First-principles data

Y3Au3Sb4 (space group I-43d), Te on Sb's site by HSE06 (remark: further charges may be stable) → transition level above valence band (+1/0) 0.97 eV, transition level below conduction band (+1/0) 0.00 eV
defect chalcopyrite HgAl₂Se₄, vacant selenium site (Va_{Se}), at the chemical potential limit most favorable to the defect by r2SCAN with HSE06 band edges → formation energy with Fermi level in mid gap 1.69 eV
epsilon-Ag3Sn (space group Pmmn), dilute Se solute by r²SCAN (remark: it replaces Sn; with a chemical potential of 0.0 eV for the replaced atom) → heat of solution from its element 0.01 eV
NiRh2S4 (space group Fd-3m), (111) surface, ending in half a plane of Rh over Ni by r²SCAN → surface energy 1.00 J/m²